Computed values

Calculations on C on O's site in Pb4O(BO3)(PO4) [P21/c] (site 4e at 0.21 0.72 0.16) with HSE06 hybrid DFT yield a (3+/4+) thermodynamic transition level above the valence band edge of 1.73 eV, a (3+/4+) thermodynamic transition level below the conduction band edge of 2.18 eV, a (2-/-) thermodynamic transition level above the valence band edge of 2.07 eV and a (2-/-) thermodynamic transition level below the conduction band edge of 1.84 eV. With r2SCAN+U, we obtain for Mo3Fe2AgO12(010) [P-1, #2] (outermost layer O, subsurface O and AgO, from the bulk band edges) a CBM depth below vacuum of 4.79 eV.